Calculated properties

PBEsol on HSE06 geometries predicts that C on O's site in MgO [Fm-3m] (charge -1, spin 1/2, about D3d symmetry) has a net spin on all the C atoms of 0.67 electrons, a net spin on all the Mg atoms of 0.17 electrons and a net spin on all the O atoms of 0.16 electrons.
HSE gives a Mg–H defect pair (Mg_{Si}–H_{i}) in 4H-carborundum [P6_3mc] (4H polytype, charge 0, spin 1/2, on the quasi-cubic site of Si, about C1 symmetry) a net spin on all the C atoms of 0.93 electrons, a net spin on all the H atoms of 0.00 electrons, a net spin on all the Mg atoms of 0.05 electrons and a net spin on all the Si atoms of 0.02 electrons.
PBEsol on HSE06 geometries gives a C–N defect pair (C_{Si}–N_{O}) in quartz (silicon(IV) oxide) [P3_221] (charge 0, spin 1/2, about C1 symmetry) a net spin on all the C atoms of -0.01 electrons, a net spin on all the N atoms of 0.79 electrons, a net spin on all the O atoms of 0.20 electrons and a net spin on all the Si atoms of 0.01 electrons.
r2SCAN on HSE06 geometries predicts that substitutional Mg (Mg_{C}) in cubic diamond (carbon) (charge +1, spin 3/2, about Td symmetry) has a net spin on all the C atoms of 2.82 electrons and a net spin on all the Mg atoms of 0.18 electrons.